RPBE//rev-vdW-DF2 predicts that the reaction CCCHCHCHCC* + O* → CCCHCCHCC* + OH* on Ru(10-15) (remark: not checked against measurements) has an energy of reaction with all species adsorbed separately of 0.63 eV.
RPBE//r2SCAN+rVV10 predicts that the etch step *MoOCl2 + *Cl → MoOCl3(g) (the Mo is an adatom, and takes Cl from the terrace) on Mo(110) with 5.4×10¹⁴ Cl/cm² on its terrace (lateral cell area of 1.12 nm²) (remark: not checked against measurements; a structure isn't fully relaxed) has a surface reaction energy before product desorption of 0.49 eV.